Computed values

* zinc-blende ClCu [F-43m, No. 216], (110) surface, 7.5 Å thick film: HSE06 calculated direct gap Eg,dir 3.313 eV [lab value: bulk ClCu (F-43m): band gap = 3.3 eV (approximate)]